First-principles data

Compound; Symmetry; Case; Theory; Remark; Result; experiment
AgZn2BO4; #31; (010) face; r2SCAN+rVV10; -; E_surf 0.80 J/m^2; -
aluminum telluride (Al2Te3); #9; -; DFT-r2SCAN; -; "density 4.43 g cm⁻³; energy relative to competing phases 15 meV atom⁻¹; cohesion energy 3.34 eV/atom"; "Al2Te3 (hexagonal): density 4.5 g/cm³ (298 K); Al2Te3 (phase not stated): cohesive energy 3.36 eV per atom (heats of formation)"
AgCuHgSnSe4; I-4; (213) surface; r2SCAN+rVV10; -; E_surf 0.50 J/m^2; -
Sc2NbCrC3; #12; (10-1) face; DFT-r2SCAN; -; E_surf 2.19 J/m^2; -
FeCo2B; #62; (110) face; RPBE; -; non-dissociative H2S adsorption energy with the RPBE functional -0.45 eV; -
Sc2Ti2O7; #12; -; r2SCAN, quasi-harmonic to first order; -; "r2SCAN-calculated average linear thermal expansivity at T = 300 K 2.6 ppm/K; mean α_L (r²SCAN, 300–1000 K) 4.0 ppm/K; r2SCAN Grüneisen parameter γ at 300 K 0.48; (∂P/∂T)_V at 300 K (r2SCAN) 1.12 MPa/K"; -
Pd48GeP15; #8; -; DFT-r2SCAN; -; "modulus of rigidity 32 GPa; tensile modulus 90 GPa"; -
Zn4Al; #166; (01-12) face; DFT-r2SCAN; -; work function Φ 4.20 eV; -
Fe4Pt; #87; (310) face, slab: large; RPBE; -; "RPBE ΔE_ads(*H) -0.53 eV; RPBE ΔE_ads(*N) -0.75 eV; RPBE adsorption energy difference E_ads(H) − E_ads(N) 0.23 eV"; -
BaHf4N6; #63; -; DFT-HSE06; -; formation energy from the elements -1.59 eV/atom; -
K8Li31Al8O32; #1; -; DFT-r2SCAN; the magnetic order is undecided; net magnetization 0.01 μB per atom; -
ordered AgIn0.5Ga0.5Se0.5S1.5; #1; -; DFT-r2SCAN; -; mean atomic volume 23.8 Å³ per atom; -
BaGa2Te2Se2; #66; -; r2SCAN+rVV10; -; formation energy from the elements -1.08 eV/atom; -
HgAl2O4; #227; -; DFT-r2SCAN; -; "density 7.00 g cm⁻³; energy relative to competing phases 104 meV atom⁻¹; cohesion energy 5.08 eV/atom"; -
Ba4HfO6; #167; (10-10) face; DFT-r2SCAN; -; E_surf 0.78 J/m^2; -
Mg2Ge3O8; P63mc; -; DFT-HSE06; -; "calculated smallest valence-to-conduction band separation at the same k-point 4.90 eV; calculated energy gap including spin-orbit interaction 4.86 eV"; -
Ru4Ir3; R-3m; -; DFT-r2SCAN; -; "modulus of rigidity 213 GPa; tensile modulus 532 GPa"; -
Cr2Ta2O11; R-3m; -; r2SCAN+rVV10; -; "density 5.08 g cm⁻³; energy relative to competing phases -8 meV atom⁻¹; cohesion energy 6.08 eV/atom"; -
MgPdTe; #216; (110) face; DFT-r2SCAN; -; work function Φ 3.93 eV; -
Zr6CoAs2; #189; compare: mixture; RPBE; -; "GGA-RPBE atomic volume 19.86 Å³ per atom; RPBE enthalpy of formation ΔH_f at 0 K -0.700 eV/atom"; -
Y7ZrSi8O28; #1; -; DFT-r2SCAN; the magnetic order is undecided; "max. atomic moment 0.41 μ_B; magnetisation μ_0M 0.02 T; FM stabilisation energy against the most favourable competing order 0.0 meV per magnetic atom"; -
PtCuSn2; #164; (10-10) face; DFT-r2SCAN; -; E_surf 0.96 J/m^2; -
Sr4Hf3O10; #139; -; r2SCAN+rVV10; -; "density 7.11 g cm⁻³; energy relative to competing phases 33 meV atom⁻¹; cohesion energy 6.92 eV/atom"; -
NbGaGe; #43; (010) face, slab: large; DFT-r2SCAN; -; N adsorption energy (r2SCAN) -1.07 eV; -
Mn2FeSn; #44; -; DFT-r2SCAN; -; bulk elastic modulus 92 GPa; -
η-Nb4Ni2C; -; (111) face; DFT-r2SCAN; on the NbNi side of (111), with the saddle 0.79 eV below the gas; energy barrier for dissociating gaseous H2O on the surface (r²SCAN) 0.00 eV; -
InAlSb2; P-4m2; (100) surface; r2SCAN+rVV10; -; E_surf 0.65 J/m^2; -
half-Heusler yttrium palladium bismuthide; -; -; DFT-r2SCAN; -; formation energy from the elements -1.05 eV/atom; -
CeMgRh; #189; -; DFT-r2SCAN; -; calculated energy gap 0.00 eV; -
Pd8IrSe15; #1; -; r2SCAN+rVV10; -; bulk elastic modulus 92 GPa; -
HfTiN2; C2/m; -; DFT-r2SCAN; -; "density 9.89 g cm⁻³; energy relative to competing phases 33 meV atom⁻¹; cohesion energy 7.05 eV/atom; D(E_F) 0.39 per eV per atom"; -
Cu3AsSeS3; #8; -; HSE06 with spin-orbit coupling where it matters, at 300 K; -; HSE06 hole DOS mass 1.02 m₀; -